Computed values

| crystal | space group | system | method | remark | formation energy per atom relative to the parent bulk crystal at 0 K [eV/atom] | energy relative to bulk, normalised to the nominal surface area (T = 0 K) [J/m^2] |
|---|---|---|---|---|---|---|
| Nb3Al | Pm-3n | free-standing 0.63 nm diameter [111] nanowire, 16 atoms per repeat, as Al4Nb12 | RPBE on rescaled r2SCAN geometries | not checked against measurements; partly reconstructed from the ideal cut | 1.478 | 2.09 |